Computed values

* Ca3Al4Zn2 (P-62m), on the lattice of Ca3Al4Sn2: PBEsol+SOC (remark: doubtful) DOS within ~0.2 eV of EF 0.466 states/eV per atom
* TiIrFeGe (I-4m2): PBEsol DOS within ~0.2 eV of EF 0.438 states/eV per atom, mean carrier speed at the Fermi energy 4.052 10⁵ m/s
* Pb3Ge5 (Amm2), +0.75% biaxial strain in the (010) plane: r2SCAN DOS within ~0.2 eV of EF 0.177 states/eV per atom, E_strained − E_unstrained 0.902 meV per atom, average in-plane normal stress (+ tensile, − compressive) 0.616 GPa
* In3AlPSb3 (P3m1): r2SCAN DOS within ~0.2 eV of EF 0.041 states/eV per atom
* HfAgCu (P4/nmm): TM DOS within ~0.2 eV of EF 0.526 states/eV per atom
* ZrTaSi (I4/mmm): r2SCAN+D3(BJ) DOS within ~0.2 eV of EF 0.468 states/eV per atom
* Ta2GeC (R3m): mBEEF DOS within ~0.2 eV of EF 0.299 states/eV per atom, mean carrier speed at the Fermi energy 6.249 10⁵ m/s
* Mo2H (C2/m): N12 DOS within ~0.2 eV of EF 0.761 states/eV per atom, mean carrier speed at the Fermi energy 4.763 10⁵ m/s